{"compound": "monoclinic CaSb2", "space_group": "P2_1/m, monoclinic", "system": "neutral point defect V_Ca, 24-atom supercell, Sb-rich conditions", "method": "PBEsol", "remark": "doubtful", "ΔE_f [eV]": 0.73}
{"compound": "(11-20) CuPt-type In0.5Al0.5P surface", "system": "film thickness 6.0 Å", "method": "PBEsol", "electron affinity [eV]": 4.94}
{"compound": "trigonal Zr2TiN3", "space_group": "P-3m1, trigonal", "system": "neutral point defect B_i, 24-atom host supercell, chemical potentials taken from the elemental phases", "method": "optB88-vdW", "remark": "doubtful: it includes the strain energy of another functional's geometry", "ΔE_f [eV]": 4.31}
{"compound": "orthorhombic TiTa3Si8", "space_group": "C222, orthorhombic", "system": "neutral point defect H_i, 24-atom host supercell, chemical potentials taken from the elemental phases", "method": "LAK", "remark": "doubtful: it includes the strain energy of another functional's geometry", "ΔE_f [eV]": 1.18}
{"compound": "GeSi3", "space_group": "C2/m", "system": "(100) surface, 12.6 Å film, hydrogen-capped", "method": "PBEsol", "electron affinity [eV]": 3.90}
{"compound": "MgCoF4", "space_group": "Cmmm", "method": "PET-OMat-S (machine-learned potential)", "mean atomic volume [Å³ per atom]": 11.7}
{"compound": "monoclinic ordered Al0.25In0.75P0.5As0.5", "space_group": "Pm, monoclinic", "system": "neutral point defect Al_In (site 3 of 3), 32-atom host supercell, chemical potentials taken from the elemental phases", "method": "PBEsol", "ΔE_f [eV]": -0.54}
{"compound": "tetragonal ordered HfGe0.5Si0.5O4", "space_group": "I-4, tetragonal", "system": "neutral point defect V_Hf (site 1 of 2), supercell size: 24 atoms", "method": "PBE", "cell spin magnetic moment [μ_B]": 4, "largest atomic spin magnetic moment [μ_B]": 0.608}